First-principles data

Formula & Case & Method & Remark & Result \\
\hline
O solute at the (10-12)[1-210] symmetrical tilt grain boundary in hcp Ru & Ru-site substitution at the site of greatest compression, GB area per solute 0.69 nm² & r2SCAN meta-GGA & this method missed its lab check & solute segregation energy, referenced to an interstitial site in bulk Ru (negative values favour segregation) -0.80 eV \\
B segregated to the coincidence interface between Ru(0001) and N-terminated TaN(0001) in the WC structure & substitutional at the Ru site under greatest compression, 1.01 nm² per solute, 16:13 supercell matching, rotation 13.9°, in-plane strain in TaN of 2.2% and 2.2% & r2SCAN meta-GGA & not checked against measurements; an idealized interface, with no sites tried inside the TaN & solute segregation energy, referenced to an interstitial site in bulk Ru (negative values favour segregation) -0.32 eV \\
O at the coincidence interface of Ru(0001) with Ti(0001) & one solute atom per 1.01 nm², matched at 16:13 surface cells, rotated by 13.9°, Ti strained by 2.2% and 2.2% & RPBE & not checked against measurements; an idealized interface, with no sites tried inside the Ti; a lower structure may exist & segregation energy at the most stable site, relative to an interstitial site in bulk Ru (negative = favorable segregation) -5.70 eV \\